We ran r2SCAN on chalcopyrite magnesium silicon arsenide in I-42d and found that its shear modulus is 32 GPa and its Young's modulus is 83.2 GPa.
When Ti4SnSb in P-6m2 is calculated with r2SCAN, the energy of formation is -0.40 eV per atom.
When O6 Pt1 Te1 Zn1 in P-31c is calculated with r2SCAN+rVV10, the net moment is 0.00 μB per atom.
When CaLa2Bi2 in Pnma (no spin) is calculated with r2SCAN, the volume is 36.7 Å³ per atom.
When MoS2 (P63/mmc) is measured, the density is 5060 kg/m³, or 5.06 g/cm³ (hexagonal, 298 K) and the cohesive energy is 5.13 eV per atom (heats of formation). We ran r2SCAN+rVV10 on 2H-MoS2 in P63/mmc and found that its density is 4.90 g/cm³, its energy above competing phases is -258 meV/atom and its cohesive energy is 5.04 eV/atom.
We ran r2SCAN+rVV10 on Be1 Cu1 Ga1 Se3 in Cm and found that its net moment is 0.00 μB per atom.
We ran r2SCAN on Al1 P1 S2 Se2 (20-1) in C2 and found that its ionization potential is 6.26 eV.
We ran r2SCAN on Ga1 Ni1 Y1 in Pnma and found that its energy of formation is -0.66 eV per atom.